Simulation summary

Sn3CGe2 [I-4m2, No. 119], +2.25% biaxial strain in the (001) plane by r2SCAN+rVV10 → density of states within about 0.2 eV of the Fermi level 0.141 states/eV per atom
Ni5ReO8 [Cm] by PBE+U → largest spin moment on one atom 1.820 μB